Crystal; Case; Theory; Distance from Cl to Ga (the 2 nearest Ga among the neighbors of Cl and of its starting site) [Å]; Distance from Cl to Ga (the 3rd to 4th nearest Ga among the neighbors of Cl and of its starting site) [Å]
cubic gallium phosphide; substitutional Cl on the P site, charge q = 0, with off-site relaxation of Cl; PBEsol; 2.39; 2.87